At the r2SCAN+rVV10 level, a ferroelectric Pca2_1 Hf0.5Zr0.5O2(001) film sandwiched between Rh(110) electrodes under short-circuit conditions (tFE = 8 cation layers, ordered alloy, Rh (FCC) strained to match the FE, single domain, abrupt metal/FE interfaces, P = 0 for cubic fluorite) (remark: the same calculation in HSE06 missed its lab check) shows an electron barrier height for polarization directed away from the interface of 2.39 eV, an electron SBH at the interface on the head side of the polarization vector of 2.49 eV, a Φp (P pointing away from the interface) of 2.22 eV and a p-type SBH (polarization into the interface) of 2.11 eV.